First-principles data

Compound; Symmetry; Method; Result
Na2CrF5; C2/c; r2SCAN+U; atomic volume 13 A^3/atom
tetragonal La5PdGa4; P4/mmm, #123; DFT-r2SCAN; "average volume of lanthanum atoms by Bader partitioning 24.3 Å3; average volume of palladium atoms by Bader partitioning 28.3 Å3; average volume of gallium atoms by Bader partitioning 28.5 Å3"
hexagonal Zr6GaSb2; P-62m, #189; DFT-r2SCAN; atomic volume 22 A^3/atom
orthorhombic ScPdIn2; Cmcm, #63; DFT-r2SCAN; "⟨q_Bader⟩(Sc) 1.54 e; ⟨q_Bader⟩(Pd) -1.29 e; ⟨q_Bader⟩(In) -0.13 e"
monoclinic CuRuBr6; C2/m, #12; r2SCAN+rVV10; atomic volume 27 A^3/atom
triclinic Y4Cu6MnS10; P-1, #2; DFT-r2SCAN; "C11 127 GPa; C12 65.0 GPa; C13 63.8 GPa; C22 166 GPa; C23 63.6 GPa; C33 133 GPa"
orthorhombic LaPdIn2; Cmcm, #63; DFT-r2SCAN; "average volume of lanthanum atoms by Bader partitioning 23.6 Å3; average volume of palladium atoms by Bader partitioning 23.5 Å3; average volume of indium atoms by Bader partitioning 24.2 Å3"
monoclinic CaLa2In3Te6; C2/m, #12; r2SCAN+rVV10; E_form -1.1 eV/atom